Simulation summary

At the LAK level, Ti2TaBi [P4/mmm] shows a formation energy of 0.03 eV/atom.
According to GGA-PBEsol, B<sub>4</sub>AsBi<sub>3</sub> [I-42m, #121] has a bulk modulus of 94 GPa.